DFT results

## Cu2BeSiS4 (Aem2)
HSE06 results
energy relative to the I-42m ordering: -21.66 meV atom⁻¹

## SnCd2GeAs4 (C2)
vdW-DF-cx results
remark: doubtful: it includes the strain energy of another functional's geometry
energy relative to the I-42m ordering: -33.55 meV atom⁻¹

## Cu3AsSe4 (Amm2)
HSE06 results
remark: doubtful: it includes the strain energy of another functional's geometry
energy relative to the I-42m ordering: 110.1 meV atom⁻¹

## Ag2MgGeSe4 (C2)
MACE-MPA-0 (machine-learned potential) results
energy relative to the I-42m ordering: -16.80 meV atom⁻¹

## GaCd2AgO4 (Aem2)
BLYP results
remark: doubtful: it includes the strain energy of another functional's geometry
energy relative to the I-42m ordering: 25.27 meV atom⁻¹

## Sn4SbAs2 (Ama2)
HSE06 results
remark: doubtful: it includes the strain energy of another functional's geometry
energy relative to the I-42m ordering: 28.84 meV atom⁻¹

## CdCu2GeSe4 (P1)
SevenNet-l3i5 (machine-learned potential) results
energy relative to the I-42m ordering: 10.26 meV atom⁻¹

## Cu2MgCl4 (Ama2)
PBEsol results
energy relative to the I-42m ordering: 16.31 meV atom⁻¹

## MgHgZn2Te4 (Ama2)
HSE06 results
energy relative to the I-42m ordering: 2.693 meV atom⁻¹

## AlCd2AgS4 (C2)
SevenNet-0 (machine-learned potential) results
energy relative to the I-42m ordering: 8.762 meV atom⁻¹

## SnZnAg2S4 (Aem2)
r²SCAN50 results
remark: doubtful: it includes the strain energy of another functional's geometry
energy relative to the I-42m ordering: -3.236 meV atom⁻¹

## TiCu2MgTe4 (Amm2)
CHGNet 0.3.0 (machine-learned potential) results
energy relative to the I-42m ordering: 21.92 meV atom⁻¹